Simulation summary

formula & symmetry & method & result \\
\hline
ZnGeSb2 & R3m & r2SCAN+rVV10 & compression modulus 53 GPa \\
Cs2F5KSZr & I4mm & HSE06 & calculated minimum direct band gap 4.80 eV; calculated band gap including spin-orbit coupling 4.79 eV \\